Simulation summary

an extra Pb atom in hydrogenated amorphous silicon nitride (SiN:H) with 20% H, charge +3, mean over cells' lowest sites / r2SCAN meta-GGA (remark: the glass is a bond-switching model; charge or spin leaves the guest in some cells; the guest binds to a flaw of the glass in some cells) / electrons lost by Pb according to Bader charge analysis 1.10 e / net spin magnetization 1 Bohr magnetons